DFT results

Crystal & Space group & System & Functional & Result \\
\hline
tetragonal RuIr2Si6 & I4/mmm & - & DFT-PBEsol & E_f -0.45 eV/atom \\
SrCuSb & P63/mmc & +2% uniaxial strain along [0001], other dimensions held & revPBE & strain energy 2.155 meV atom⁻¹; axial stress under uniaxial loading (tensile positive) 1.171 GPa \\